DFT results

Within PBE, a carbon-on-nitrogen substitution in AlGaNAs (space group Pmm2) (12.5% C) is found to have a cell parameter a of 3.472 Å, a length of lattice vector b of 3.668 Å, a unit cell dimension c of 5.229 Å, an average of the 4 shortest interatomic distances from the doping site of 2.027 Å and a ΔV/V (per-atom volumes) of 0.406 %.